Calculated properties

HSE06 ΔSCF on r2SCAN+rVV10 geometries predicts that an O atom (in C3H8AlO2; bonded to C and Al; accepting an H bond from O) of the adsorbed product of the step O-AlMe(OiPr)* + H2O → O-Al(OH)(OiPr)* + CH4 (earlier: AlMe2(OiPr) monomer binds at O-H and loses Me as CH4) on α-cristobalite SiO2(101) with 4.9 single silanols per nm² (coverage 0.61 per nm²) (remark: its lab check passed, but had no case like this; the product may have lower forms) has a core-level O 1s binding energy (from the vacuum level of the adsorbate-free surface, calibrated to one measured line) of 536.82 eV and a core-level O 1s binding-energy shift (relative to the substrate's own line) of -1.14 eV.
r2SCAN-D4//ωB97X-D3(BJ) predicts that gaseous BCl2(NMe2) (name: dichloro(dimethylamino)borane) (remark: not checked against measurements; the ion is at best metastable) has an anion vertical detachment energy of 0.80 eV.
RPBE on rescaled PBEsol geometries gives the [010] step on the (100) surface of Cu in Fm-3m (no reconstruction, monolayer-high) (remark: the same calculation in r2SCAN+rVV10 missed its lab check) a ratio of step energies (this one's per length to that of the step along [011]) of 1.36 and a step formation energy per length (extrapolated to an isolated step from terraces 5.4 to 12.5 Å wide) of 60.9 meV/Å.
r2SCAN predicts that Mg on the Ge site in zinc-blende GeSi in F-43m (ordered supercell, q = 0, 2 unpaired spins) (remark: rough, as its electronic state depends on the k-points) has a distance from Mg to Si (the nearest Si) of 2.49 Å and a distance from Mg to Si (the 2nd to 4th nearest Si) of 2.57 Å.
r2SCAN gives an O atom (of a hydroxyl; neighbours In at 2.23 Å (which has 5 O), In at 2.31 Å (6 O), In at 2.34 Å (3 O); H at 0.977 Å; 0.98 Å from the defect) at interstitial H (charge -1; as a hydroxyl; nearest metals In at 2.5 Å, In at 2.5 Å, In at 2.6 Å, Zn at 2.9 Å and Ga at 3.1 Å) in amorphous InGaZnO4 (remark: such values missed their lab check; a learned potential made the glass; metals trap two of the electrons, and in HSE06 such forms are almost never as stable as charge +1; includes a lasting rearrangement of the glass) a quadrupole coupling C_Q of ¹⁷O of -4.93 MHz and a field-gradient asymmetry η of 0.31.
CCSD(T)//ωB97X-D3(BJ) predicts that the gas-phase ion-pair formation e⁻ + ScH3 → ScH2⁺ + H⁻ + e⁻ (remark: not checked against measurements; a ground state's spin is unsure) has a thermochemical threshold energy at 0 K of 9.09 eV.
r2SCAN-D4//ωB97X-D3(BJ) gives the gas-phase dissociation HfCl(OMe)3 → HfCl(OMe)2 + OCH3 (remark: not checked against measurements) a bond dissociation energy at 0 K of 4.94 eV.
HSE06 (relaxed in HSE06) + transition-state theory with r2SCAN prefactors gives oxygen vacancy in amorphous gallium–zinc oxide (Ga:Zn atomic ratio 1:5) (remark: a learned potential made the glass; not checked against measurements) a standard deviation over samples of the activation energy of the defect's diffusivity (charge +2, 100 to 400 °C) of 0.18 eV.